Q: What does PBEsol0 give for chalcopyrite CuGaSe₂?
A: The calculated band gap is 1.90 eV.
When it is measured, the band gap is 1.73 eV (chalcopyrite, low temperature).

Task: estimate the PET-MAD-S 1.6 (machine-learned potential) result for ZrTi₂MoN₄ (R3m, No. 160).
Answer: bulk modulus 245 GPa

Task: estimate the MACE-MPA-0 (machine-learned potential) result for Hf5SnN6 (C2/m) (-2.4% biaxial strain in the (010) plane).
Answer: volume 11.8 Å³ per atom

Q: What does DFT (PBEsol) give for InGa₃Al₂N₆ (Pm, No. 6) (+2% uniaxial deformation along [010])?
A: The electron effective mass is 0.18 electron masses.